Simulation summary

Q: What does r²SCAN on r²SCAN+rVV10 geometries give for a C atom (in a molecule with no bond to the surface; bonded to O and W; one of 6 alike) of intact adsorbed W(CO)6 on amorphous Al2O3 with 7.2 OH groups/nm² (adsorbed at an areal density of 0.90/nm²) (remark: one small patch, and a learned potential made the glass; the surface is metastable, as it has a lower form; a bond of the surface opens)?
A: The initial-state Bader charge of C (no core hole) is 0.88 e, the Q_Bader of C (final state, incl. core-hole charge) is 0.33 e, the gain in QTAIM electron population of the adsorbate due to the core hole (exaggerates the charge transfer) is 0.06 and the initial-state ΔBE(C 1s) range across like atoms (max − min) is 0.17 eV.

Task: estimate the r²SCAN on r²SCAN+rVV10 geometries result for a C atom (in C2H6Ga; bonded to 3 H and Ga; one of 2 alike) of the adsorbed product of the step O-H* + GaMe3 → O-GaMe2* + CH4 on hydroxylated wurtzite ZnO(10-10) with 3.0 terminal OH, 3.0 bridging OH and 3.0 H2O per nm² (adsorbed at an areal density of 0.75/nm²) (remark: the product may have lower forms).
Answer: initial-state Bader charge of C (no core hole) -0.43 e, Q_Bader of C (final state, incl. core-hole charge) -1.19 e and gain in QTAIM electron population of the adsorbate due to the core hole (exaggerates the charge transfer) 0.13